DFT results

A Co_Mg center in B1 magnesium oxide (charge +1, atom: Mg with 6 O at 2.08 to 2.25 Å, 4.2 Å from the defect) was studied in PBEsol ΔSCF on r²SCAN geometries (remark: such values missed their lab check, which had only other elements; the ground state's spin is unsure; the frozen core may make Mg's shifts 10 to 20% too large), where its Mg 2p core-level shift relative to the perfect crystal equals 0.46 eV.
Within r²SCAN, a Fe_Hf center in HfZrO4 (HZO) (Pc) (net spin 6 μB at charge 0 and 5 μB at charge -1) (remark: the same atoms are lower as another defect; the spin is unsure; this method missed its lab check) is found to have a (−1/0) level relative to the valence band maximum of 0.22 eV and a (−1/0) level's depth below the conduction band minimum of 4.25 eV.
A V_Al center in zinc-blende aluminum arsenide (net spin 1 μB at charge -2 and 0 μB at charge -3) was studied in r²SCAN (remark: this method missed its lab check), where its (−3/−2) level relative to the valence band maximum equals 1.18 eV and its (−3/−2) level's depth below the conduction band minimum equals 0.63 eV.
An O atom (neighbours Ga at 1.85 Å (which has 5 O), Ga at 1.87 Å (4 O), Ga at 2.02 Å (5 O); 1.45 Å from the defect) at an O vacancy (charge +2; the missing O was bonded to 3 Ga; nearest metals Ga at 1.8 Å, Ga at 2.0 Å, Ga at 2.4 Å, Ga at 3.2 Å and Ga at 3.2 Å) in a-GaZnO (Ga:Zn = 5:1) was studied in LAK with a full core hole on r²SCAN geometries (remark: such values missed their lab check; a learned potential made the glass), where its defect-induced shift of the same atom's O K-edge onset equals -0.14 eV and its O K-edge NEXAFS centroid shift referenced to the same atom without the defect equals 0.09 eV.
Within GGA-PBEsol, Nb diffusion along the Σ13 (431)[-111] symmetric tilt grain boundary in bcc Mo (remark: the same calculation in r2SCAN missed its lab check) is found to have an excess energy of Nb on a substitutional site over the most favorable Nb configuration there of 0.00 eV, an excess energy of the Nb_Mo–V_Mo defect complex over the most favorable Nb state there of 1.63 eV and an energy of the Nb interstitial/interstitialcy relative to the lowest-energy Nb configuration there of 2.23 eV.
a single Li atom on a free-standing 1H-MoS2 sheet one layer thick, with one S vacancy on its upper face, stretched 6% biaxially (where it lands from above) was studied in r²SCAN+rVV10 (remark: this method missed its lab check), where its vertical displacement from the sheet midplane, upward positive equals 2.45 Å.
F at the Σ27 (115) symmetric tilt grain boundary (tilt axis [1-10]) in fcc Cu (one solute atom per 1.00 nm²) was studied in r²SCAN (remark: not checked against measurements), where its E_seg^FS (substitutional site in bulk Cu → as-cleaved surface site, negative = bound) equals -2.09 eV.
1L-GeSe in the SnS-type phase (at +2% strain along the armchair axis with the other axis held, in a form that is relaxed from a start with the two planes slid opposite ways, and the metals close together between the chalcogens, on the polar form's lattice) was studied in r²SCAN (remark: not checked against measurements), where its ΔE vs. the polar structure equals -15.83 meV per 4-atom cell.
Zn on Al's site next to a vacancy of N in wurtzite AlN (P63mc) (charge -2, atom: N with 3 Al at 1.83 to 1.86 Å and 1 Zn at 2.08 Å, 2.1 Å from the defect) was studied in PBEsol ΔSCF on r²SCAN geometries (remark: such values missed their lab check), where its N 1s core-level shift relative to the perfect crystal equals -1.69 eV.
Within r²SCAN+rVV10, an F atom (bonded to Si, and to Hf of the surface) of intact adsorbed SiF2 on amorphous HfO2 with 6.7 OH per nm² (coverage 0.84 per nm²) (remark: one small patch, and a learned potential made the glass) is found to have a bonded F–Si distance of 1.72 Å, a bond length between adsorbate F and surface Hf of 2.45 Å and a height z (z = 0 at the top heavy atom of the adsorbate-free surface) of 0.7 Å.
Vacancy-mediated tin diffusion in NiAl (nickel monoaluminide) (Pm-3m) (starting from Sn on Ni's site and a vacancy of Ni, whose lowest pair has Sn moved to Al's site) was studied in optB86b-vdW on r²SCAN geometries (remark: not checked against measurements; the host rearranges differently round the pair and the lone vacancy), where its Eb(solute–vacancy), with Eb > 0 for attraction equals 0.60 eV.
Within ωB97M-V//ωB97X-D3(BJ), the reactant complex of the gas-phase protolysis Cu(iPr-amd) + HN(CH3)2 → Cu(N(CH3)2) + HiPr-amd (singlet; HiPr-amd: N,N'-diisopropylacetamidine, iPr-amd: N,N'-diisopropylacetamidinate) (remark: not checked against measurements) is found to have an enthalpy relative to the separated reactants at 298 K of -126.9 kJ/mol.